First-principles data

Compound; Space group; Method; Remark; Mixing energy relative to LaN and LaAs in the Fm-3m structure [meV per atom]
La4AsN3; #221; DFT (r2SCAN); doubtful: the cell and its end members may not have kept one structure; 346.2